Computed values

## LaInSe2 in Pmn21
HSE06 results
remark: without LO-TO splitting
highest optical phonon frequency at Γ: 202 cm-1